Calculated properties

Ge5As2Te8 (space group P-3m1, #164) by r2SCAN+D4 -> density 6.30 g cm⁻³, energy relative to competing phases 46 meV atom⁻¹; vs measured: density = 6.31 g/cm³ (trigonal, X-ray density)
Co3Mn2O8 (space group Imm2), element: O by r2SCAN+U -> surface oxygen vacancy formation energy 2.36 eV
Gd15MgTi15SiO48 (space group P1) by r2SCAN+U -> magnetic moment 1.12 μB/atom
PdPtHg2 (space group Cmcm, #63) by r2SCAN -> volume 18.4 A^3/atom
NiCuZn2 (space group P4/mmm, #123) by r2SCAN -> volume 12.0 A^3/atom
half-Heusler MnCoSb (space group F-43m) by r2SCAN -> formation energy per atom -0.14 eV/atom
LuIn3O6 (space group R-3) by r2SCAN -> formation energy per atom -2.31 eV/atom
GeTaF9 (space group R-3) by r2SCAN+D4 -> barrier height for layer gliding 1.36 meV/Å², interlayer sliding barrier (at the harder gap if there are two) 1.73 meV/Å²
NaHfW3Si8N16 (space group P-6m2, #187) by r2SCAN -> density 5.98 g cm⁻³, energy relative to competing phases 69 meV atom⁻¹, E_coh per atom 6.13 eV/atom, electronic DOS g(EF) 0.17 per eV per atom
Ba3Ag2Sc2O5Te2 (space group I4/mmm, #139) by r2SCAN -> low-frequency dielectric constant 23.3
Rh2Bi3I2 (space group R-3m) by r2SCAN+D4 -> volume 30.0 A^3/atom
PaBO4 (space group I41/amd, #141) by r2SCAN -> theoretical energy gap 2.97 eV
Lu3TaV7SiO24 (space group P1, #1) by HSE06 (remark: the magnetic order is undecided) -> largest atom-resolved magnetic moment 0.74 Bohr magnetons, magnetisation μ0M 0.08 T, energy of the lowest non-ferromagnetic order relative to the ferromagnetic state -1.6 meV per magnetic atom
TaCu6Ga6 (space group Immm, #71) by PBEsol -> volume 13.4 A^3/atom
RbBiSe2 (space group R-3m) by r2SCAN+rVV10 -> theoretical energy gap 1.43 eV
cubic hafnium tungstate by r2SCAN -> area fraction of the dominant facet family in the Wulff shape 40 %, flatness of the crystal's equilibrium form 1, elongation ratio of the Wulff shape 1, sphericity (Wulff construction) 0.95, E_form (5 nm NP) -2.587 eV/atom
indium(III) arsenate (space group Pnma, #62) by r2SCAN+rVV10 -> magnetic moment 0.00 μB/atom
HgZnBeTe3 (space group Imm2, #44) by r2SCAN+rVV10 -> formation energy per atom -0.35 eV/atom
Y2RuO6 (space group P21/c, #14) by r2SCAN -> bulk modulus K 84 GPa
AgHfF6 (space group C2/m, #12), (20-1) face by HSE06, as a correction to r2SCAN+rVV10 (remark: a learned potential puts a cut that couldn't be used 0.08 J/m² lower) -> ionization potential from the HSE06 hybrid functional 9.64 eV, electron affinity χ of the lowest-energy surface calculated with HSE06 6.78 eV
Pb7MoS24 (space group Pm) by r2SCAN+rVV10 -> density 4.82 g cm⁻³, energy relative to competing phases 163 meV atom⁻¹, E_coh per atom 3.37 eV/atom
CaAs2O6 (space group P-31m, #162), H in an interstitial position (H_i) by the study of a defect in DD-RSH-CAM (with r2SCAN+rVV10's lattice and size correction) -> Hi donor transition level below the CBM, calculated with DD-RSH-CAM 1.90 eV, DD-RSH-CAM acceptor transition level of the defect relative to the valence band maximum 6.06 eV, DD-RSH-CAM energy separation between the deepest defect level and the nearer of the VBM and CBM 1.90 eV, DD-RSH-CAM defect formation energy of the +1 hydrogen interstitial at the valence band edge (relative to gaseous H2) -3.92 eV
Sc3ZrAs4 (space group P4/mmm, #123) by r2SCAN -> volume 20.4 A^3/atom
silicon ditelluride (space group R3, #146) by a fit to the RPA's screening (on r2SCAN's bands) -> screening wave vector 1.10 Å⁻¹
Ta4Re4C (space group P4/mmm) by r2SCAN -> volume 15.1 A^3/atom
KHTe2O6F2 (space group P1, #1) by r2SCAN+rVV10 -> bulk modulus K 45 GPa
Ni8PdPt3Ir4O32 (space group P2, #3) by r2SCAN -> largest atom-resolved magnetic moment 0.97 Bohr magnetons, magnetisation μ0M 0.10 T, magnitude of the spin polarisation of the Fermi-level density of states 78 %, energy of the lowest non-ferromagnetic order relative to the ferromagnetic state 15 meV per magnetic atom
FeTi16V7O40 (space group P-1, #2) by r2SCAN+U -> theoretical energy gap 0.61 eV
Pt4AgAu (space group Cm, #8), (001) face by RPBE -> RPBE ΔE_ads(*C) 3.14 eV, RPBE-calculated adsorption energy E_ads for CH3 0.97 eV, ΔE_C* − ΔE_CH3* from RPBE 2.17 eV
WB3 (space group P-3m1) by r2SCAN -> magnetic moment 0.00 μB/atom
CsZn3I7 (space group P3m1, #156) by r2SCAN+rVV10 -> formation energy per atom -0.85 eV/atom
Tl6W2TeO18 (space group P321, #150) by r2SCAN+rVV10 -> formation energy per atom -1.32 eV/atom